Simulation summary

oxygen interstitial defect in a-Ga-Zn-O, Ga/Zn = 1/1, at a site where it rests at charge 0 as a peroxide ion, with O bonded to Zn at 1.96 Å, Zn at 1.98 Å, and O bonded to Ga at 1.91 Å, Zn at 2.17 Å
functional: r2SCAN meta-GGA
remark: a learned potential made the glass; not checked against measurements, and a related check on crystals missed; a single hole may be bound too weakly; one site in one model
effective correlation energy U_eff: -0.07 eV

Co in place of one Ru atom 2.1 Å below the Ru(0001) surface
functional: RPBE on rescaled rev-vdW-DF2 geometries
remark: the same calculation in rev-vdW-DF2 missed its lab check on pure metals; its moment differs between functionals, so its structure may too; reference state: a lower magnetic state may have been missed
E_seg (vs. equivalent site 4.2 Å deep, negative when this site is preferred): 0.04 eV

near-interface trivalent silicon (two Si back bonds, one O back bond), HfO2/SiO2 bilayer on Si(001), 0.6 Å into the Si from interface 1, the upper (001) face of Si against SiO2, total charge 0, reaction: Si• + H2S → Si-SH + H
functional: RPBE
remark: one path at one site in one model; the released atom ends up bonded, not free; more than one step, with one saddle converged; not checked against measurements
transition-state energy, E_TS, with the bare neutral dangling bond and H2S in the gas phase as the energy zero: 1.91 eV

the gas-phase dissociative ionization e⁻ + NiH → Ni + H⁺ + 2 e⁻
functional: ωB97M-V//ωB97X-D3(BJ)
remark: not checked against measurements; the double hybrid and the other functionals disagree
E_th (thermochemical, 0 K): 16.42 eV

H2O/SiO2 (single molecule on a pristine free-standing hexagonal bilayer)
functional: rev-vdW-DF2 on r2SCAN+rVV10 geometries
remark: r2SCAN+rVV10 missed its lab check on the few such cases measured; partly strain, at r2SCAN+rVV10's lattice constant
transition-state energy E_TS for crossing the membrane, relative to the free gas: 0.21 eV
activation barrier E_a for the physisorbed species to penetrate the sheet: 0.359 eV
height of the highest peak of the crossing energy profile above the well within the opening: 0.46 eV

H2S/H/Si0.5Ge0.5(100)-(2×1) with 1 ML H, i.e. one H per surface dimer atom, coverage 0.82 per nm², intact
functional: RPA+rSE@PBEsol//r2SCAN+rVV10
remark: not checked against measurements; one random arrangement of the alloy
electronic adsorption energy ΔE_ads, exothermic negative: -0.24 eV

amorphous HfO2 with 6.7 OH/nm², trichloro(cyclopentadienyl)hafnium adsorbed on a full inhibitor layer of (dimethylamino)trimethylsilane (bound by SiMe3(NMe2) + H* → SiC3H9* + C2H7N; 2.5 per nm²), 1.19 nm² cell, gas at 10 Pa
functional: transition-state theory on optB88-vdW//r2SCAN+rVV10
remark: not checked against measurements; one patch of a glass that a learned potential made; with estimated vibrations
base-10 logarithm of the equilibrium fractional coverage of the intact adsorbate at 250 °C, without reactions: -5.8

H-transfer step from adsorbed AlH2 to the Rh(111) surface, AlH2* → AlH* + H*
functional: r2SCAN+rVV10//rev-vdW-DF2
remark: the same calculation in rev-vdW-DF2 missed its lab check; a bond is so stretched that an adsorbate may be little more than its pieces; the slab's lower magnetic state isn't used
activation barrier relative to the adsorbed reactant: 0.04 eV

diamond cubic Si [Fd-3m], C on Si's site next to interstitial Cl, charge +1, C1 symmetry, local vibrational mode: the 3rd highest of 3
functional: RPBE at r2SCAN's lattice
vibrational wavenumber in the harmonic approximation using a cell with 64 sites and a single k point: 580 cm-1

gas-phase dissociative ionization e⁻ + n-C4F9 → CF3CF2CF2CF⁺ (rearranged) + F + 2 e⁻, parent molecule: nonafluorobutyl radical
functional: ωB97M-V//ωB97X-D3(BJ)
remark: not checked against measurements
E_th (thermochemical, 0 K): 14.16 eV

oxygen vacancy near the a-Al2O3/a-InGaZn4O7 interface, 0.1 Å into the amorphous Al2O3 from interface 1, at a site bonded to 2 Al + 2 Zn
functional: HSE06 hybrid DFT
remark: one site in one model; one charge is only metastable; a nearby site is lower; a lower state of another sort isn't counted; not converged with the cell's size; a lower structure may be missing; this method missed its lab check
+2/+1 trap level above the valence band edge of amorphous InGaZn4O7: 3.27 eV
trap level (+2/+1) below E_C of a-InGaZn4O7: -0.80 eV
+2/+1 trap level above the valence band edge of amorphous Al2O3: 3.13 eV
trap level (+2/+1) below E_C of a-Al2O3: 2.31 eV
+2/0 trap level above the valence band edge of amorphous InGaZn4O7: 2.76 eV
trap level (+2/0) below E_C of a-InGaZn4O7: -0.28 eV

pair of neutral K and Cu atoms in vacuum, lowest electronic state found
functional: scalar-relativistic r2SCAN
HOMO eigenvalue at an interatomic distance of 1.1 Å: -3.69 eV
HOMO eigenvalue at an interatomic distance of 1.2 Å: -3.59 eV
HOMO eigenvalue at an interatomic distance of 1.3 Å: -3.53 eV
HOMO eigenvalue at an interatomic distance of 1.4 Å: -3.51 eV
HOMO eigenvalue at an interatomic distance of 1.5 Å: -3.51 eV
HOMO eigenvalue at an interatomic distance of 1.6 Å: -3.53 eV

tetragonal NbSiAs [P4/nmm], r2SCAN structure
functional: r2SCAN+SOC + Boltzmann transport with a constant mean free path
remark: not checked against measurements
Δρ_⊥/ρ_0 (orbital, averaged over three axes, Bλ = 100 T·nm): 5.0 %
Δρ_⊥/ρ_0 (orbital, averaged over three axes, Bλ = 1000 T·nm): 160 %
longitudinal orbital MR ratio [ρ(B) − ρ(0)]/ρ(0) at Bℓ = 100 T nm, three-axis mean: 1.7 %
longitudinal orbital MR ratio [ρ(B) − ρ(0)]/ρ(0) at Bℓ = 1000 T nm, three-axis mean: 23 %

non-crystalline InGaZnO4 formed by cooling at 3 kelvin per picosecond, O atom (bonded to 1 Ga and 3 Zn at 1.85 to 2.12 Å), defect-free, quenched sample 5
functional: r2SCAN meta-GGA
remark: such values missed their lab check; a learned potential made the glass
oxygen-17 quadrupolar coupling C_Q: -3.46 MHz
η_Q: 0.32

cubic Sc2O3 [Ia-3]
functional: r2SCAN meta-GGA
phonon band maximum for the 160-site supercell without the non-analytical correction (NAC): 703 cm-1

wurtzite Al0.75Sc0.25N with Ga on 16.7% of the cation sites, (0001) film at 0% biaxial strain, one quasi-random Al28Sc12Ga8N48 cell, uniform polarization reversal through the layered hexagonal structure
functional: r2SCAN+rVV10
remark: not checked against measurements
activation barrier for ferroelectric switching: 331.5 meV per formula unit
energy of the switched state referenced to the as-built state, dopants staying on the same sites: 4.8 meV per formula unit

Hf0.5Zr0.5O2 in the monoclinic P21/c phase, V substituting on 6.25% of cation sites and N on 3.12% of anion sites, stress-free, one quasi-random Hf15Zr15V2O62N2 cell
functional: r2SCAN+rVV10
effective coordination number around V: 3.1
mean bond length around V: 1.771 Å
effective coordination number around Hf: 6.7
mean bond length around Hf: 2.129 Å
effective coordination number around Zr: 6.7
mean bond length around Zr: 2.137 Å

GaF3(01-12) slab at its fivefold-coordinated site, reaction Ga* + 3 F* + 2 NH3(g) → Ga vacancy + GaF3(NH3)2(g) at a top Ga atom (originally bonded to 5 F), 2.01 nm² cell
functional: rev-vdW-DF2//r2SCAN+rVV10
remark: not checked against measurements
overall reaction energy, normalized per atom removed: 1.31 eV

the reaction SiH2SiH2* → 2 SiH2* on Mo(111)
functional: harmonic transition-state theory on rev-vdW-DF2
remark: this method missed its lab check on barriers; the barrier may be too low, as DFT didn't follow the whole path; the saddle is mainly another motion than the bond's breaking
log10 k_f(200 °C) in s⁻¹: 6.9
log10 k_f(300 °C) in s⁻¹: 8.0
log10 k_f(400 °C) in s⁻¹: 8.8
log10(k_rev/s⁻¹) at 300 °C, per site at unit coverages: -4.0

(11-22)[1-100] symmetric tilt GB in hcp Re
functional: r2SCAN meta-GGA
remark: this method missed its lab check
grain boundary formation energy: 0.581 J m⁻²
area-normalized excess volume: 0.09 Å

conversion of surface-bound WOCl4 and BH2 into surface-bound WOCl3 and BH2Cl on W(110)
functional: r2SCAN+rVV10//rev-vdW-DF2
remark: the same calculation in rev-vdW-DF2 missed its lab check; only an estimate, as no saddle converged; further bonds break past the saddle
ΔE‡ from the separately adsorbed reactants: 0.60 eV

MoO(NH3)(OH)* → MoO(H2O)(NH2)* on the Mo/N-terminated β-Mo2N(001) surface
functional: harmonic transition-state theory on RPBE//rev-vdW-DF2
remark: only an estimate, as no saddle converged
log10 k_f(200 °C) in s⁻¹: -0.6
log10 k_f(300 °C) in s⁻¹: 1.7
log10 k_f(400 °C) in s⁻¹: 3.3
log10(k_rev/s⁻¹) at 300 °C: 6.1

Cu (111), bare, reaction [C2H3O2]* + AlMe2(OiPr) → Me* + [C2H3O2]AlMe(OiPr)* (AlMe2(OiPr) = isopropoxodimethylaluminium) at a full inhibitor layer of acetic acid (bound by AcOH → C2H3O2* + ½ H2; 6.7 per nm²), less one molecule per cell,, 1.48 nm² cell, gas at 10 Pa
functional: transition-state theory on rev-vdW-DF2//r2SCAN+rVV10
remark: not checked against measurements; the product can fall back, so it assumes a further step that takes 1 s; with estimated vibrations
log10 of the net turnover frequency in s⁻¹ at 150 °C, neglecting competing reactions: 2.8
log10 of the net turnover frequency in s⁻¹ at 250 °C, neglecting competing reactions: 1.9
log10 of the net turnover frequency in s⁻¹ at 350 °C, neglecting competing reactions: 0.4

β-phase Ga2O3 (C2/m) at a doping level of 1.6×10²¹ cm⁻³ (Mo substituting for 4.17% of the Ga atoms), periodic array of neutral dopants, site beside 6 O, at the undoped r2SCAN lattice, no spin-orbit coupling
functional: LAK on r2SCAN geometries
remark: not checked against measurements
calculated mean energy of the lowest majority-spin Mo d level in the gap (above the valence band edge): 2.24 eV
calculated bottom of the lowest majority-spin Mo d level in the gap (above the valence band edge): 2.21 eV
calculated top of the lowest majority-spin Mo d level in the gap (above the valence band edge): 2.26 eV
filling of the lowest majority-spin Mo d level in the gap: 100 %
share on Mo of the lowest majority-spin Mo d level in the gap: 82 %